Calculated properties

GdAgSi [P-62m], Hf substituting for Gd, 1 in 9 by HSEsol -> density of electronic states g(E) within roughly 0.4 eV on either side of the Fermi level 0.164 states/eV per atom, spin polarization P close to the Fermi level 27.79 %, total spin magnetic moment of the cell 56.65 Bohr magnetons, maximum local spin moment 7.109 Bohr magnetons
BrMo3S3 [R-3], neutral missing sulfur atom, 28-atom cell by GGA-PBEsol -> density of electronic states g(E) within roughly 0.4 eV on either side of the Fermi level 0.514 states/eV per atom
Ti5Si4 [P41212] by BEEF-vdW -> density of electronic states g(E) within roughly 0.4 eV on either side of the Fermi level 0.652 states/eV per atom
MgP2Pt2Y [P63/mmc] by HSE06 hybrid DFT -> density of electronic states g(E) within roughly 0.4 eV on either side of the Fermi level 0.287 states/eV per atom
Br3Tc [Pmmn] by HSE06 hybrid DFT (remark: doubtful: the run may have ended in a false, metastable or unconverged electronic or spin state) -> density of electronic states g(E) within roughly 0.4 eV on either side of the Fermi level 0.422 states/eV per atom
YRe4Si2 [P42/mnm], Pb substituting for Si, 1 in 8 by r2SCAN meta-GGA -> density of electronic states g(E) within roughly 0.4 eV on either side of the Fermi level 0.439 states/eV per atom
ordered Hf0.5Ti0.5F3 [Fm-3m] by GGA-PBEsol -> density of electronic states g(E) within roughly 0.4 eV on either side of the Fermi level 0.447 states/eV per atom, spin polarization P close to the Fermi level 98.38 %, maximum local spin moment 1.328 Bohr magnetons
Au2Nb3 [I4/mmm], silicon dopant on a niobium site (next to 5 Au and 9 Nb), 6.67% Si by BEEF-vdW -> density of electronic states g(E) within roughly 0.4 eV on either side of the Fermi level 0.676 states/eV per atom
Ni2Si2Zr [I4/mmm], lead dopant on a nickel site, 1 in 10 by HSE06 hybrid DFT -> density of electronic states g(E) within roughly 0.4 eV on either side of the Fermi level 0.295 states/eV per atom
B2GaRh5Sc2 [P4/mbm], carbon dopant on a boron site, 1 in 8 by r2SCAN meta-GGA -> density of electronic states g(E) within roughly 0.4 eV on either side of the Fermi level 0.264 states/eV per atom
Sn3TeSe3 [P21/m], neutral Se-on-Te antisite, 28-atom cell by r2SCAN+rVV10+SOC -> density of electronic states g(E) within roughly 0.4 eV on either side of the Fermi level 0.335 states/eV per atom
Ir3RuSi4Y2 [P-4m2], tin dopant on a silicon site (site 2 of 3), 1 in 16 by optB86b-vdW -> density of electronic states g(E) within roughly 0.4 eV on either side of the Fermi level 0.501 states/eV per atom
MoS4Ta [P-6m2], antimony dopant on a sulfur site (next to 3 Mo), 1 in 16 by rev-vdW-DF2 -> density of electronic states g(E) within roughly 0.4 eV on either side of the Fermi level 0.522 states/eV per atom
Nb3Ni [Pm-3n] by SOGGA -> density of electronic states g(E) within roughly 0.4 eV on either side of the Fermi level 1.116 states/eV per atom
BiNb2SbZr2 [Cmcm] by DFT-LDA -> density of electronic states g(E) within roughly 0.4 eV on either side of the Fermi level 0.580 states/eV per atom
MnAl6 [Cmcm], Ga substituting for Mn, 1 in 4 by HSE06 hybrid DFT -> density of electronic states g(E) within roughly 0.4 eV on either side of the Fermi level 0.317 states/eV per atom